Simulation summary

Formula; System; Functional; Remark; Result
dissociative ionization of gaseous W(OH) to W + OH⁺ + 2 e⁻ by electron impact; -; PBE0-D3(BJ)//ωB97X-D3(BJ); "not checked against measurements; includes a large, rough spin-orbit shift; a ground state's spin is unsure"; thermochemical threshold at 0 K 17.03 eV
Ti-site Nb dopant at a head-to-tail 90° domain wall on the (101) plane of tetragonal PbTiO3; charge: +1, defect position (nonpolar parent cell): (0.5, 0.5, 0.5), domain-wall area per defect: 89 Å²; r²SCAN+rVV10; "not checked against measurements; the periodic cell distorts the wall's potential step; uncorrected for its images' field, which can attract the wall; a lower bound"; "overall energy barrier for the domain wall to pass the defect, easier direction 0.115 eV; ΔE_barrier for the DW to pass the defect, overall, harder direction 0.165 eV"
redox pair [VF2(H2O)4]⁺/[VF2(H2O)4]⁰ (aqueous, n = 1); -; LC-ωPBE-D3(BJ)/SMD//B3LYP-D4 with no outer waters and a literature proton hydration energy; "the same calculation in ωB97M-V/SMD missed its lab check; the method's mean absolute error on like measurements is 0.44 V"; standard electrode potential relative to the standard hydrogen electrode (SHE) -0.78 V
amorphous In-Zn oxide (In:Zn = 1:1); O atom (of those within 4 Å) whose 1s level changes most at an O vacancy (charge +2); HSE06 ΔSCF on r²SCAN geometries; "not checked against measurements; a learned potential made the glass; some sites aren't minima in HSE06; some sites include a lasting rearrangement of the glass"; 1σ scatter in ΔEB(O 1s) over 16 sites 0.43 eV
gaseous TiBr; name: titanium monobromide; PBE0-D3(BJ)//ωB97X-D3(BJ); -; vertical IE 7.08 eV
gaseous AsHF2⁺; doublet, cation of: difluoroarsine; ωB97X-D3(BJ); -; vibrational zero-point energy 0.331 eV
AlN (wurtzite), B content 8.33% and Lu content 8.33% of cation sites; fully relaxed Al40B4Lu4N48 supercell, one special quasi-random structure; r²SCAN+rVV10; -; stiffened longitudinal acoustic velocity along c 9.44 km/s
wurtzite Al0.75Sc0.25N with 8.33% Y on the cation sublattice; (0001) epitaxial film, -3% biaxial strain, alloy modeled by one Al32Sc12Y4N48 SQS; LDA; the same calculation in r2SCAN+rVV10 missed its lab check; kt2 (electromechanical coupling) 10.1 %
gaseous RhOCl2⁻; triplet, anion of: dichlorooxorhodium; r²SCAN-D4//ωB97X-D3(BJ); the singlet is spin-contaminated, so the true gap is probably about twice this; singlet–triplet splitting ΔEST (singlet minus triplet, no ZPE) 0.26 eV
Ga2O3 in the amorphous phase; "Ga atom (bonded to 5 O; 3.74 Å from the defect) at interstitial H (charge -1; as H on metal; nearest metals Ga at 1.6 Å, Ga at 2.2 Å, Ga at 2.5 Å, Ga at 2.6 Å and Ga at 3.2 Å)"; r²SCAN; "such values missed their lab check; a learned potential made the glass; usually not the lowest form at this charge; includes a lasting rearrangement of the glass"; "⁷¹Ga C_Q -17.5 MHz; ηQ 0.75"
BCl3 adsorbed on the clean Mo(110) surface; coverage 0.89 per nm², reacted: split into BCl (on Mo) and 2 × Cl (on Mo), 2 B-Cl bonds opened; vdW-DF2; "the same calculation in r2SCAN+rVV10 missed its lab check; other products may be lower"; energy change on reactive adsorption of the gas-phase molecule (negative if exothermic) -3.45 eV
B2 PdLi; -; PBEsol + Boltzmann transport with electron-phonon scattering; the same calculation in r2SCAN missed its lab check on Hall coefficients for a constant mean free path; "ordinary Hall coefficient R0 in the weak-field limit at 295 K (negative for electron-like carriers) -0.724 ×10⁻¹⁰ m³/C; phonon-limited μH(295 K) 22 cm²/(V s)"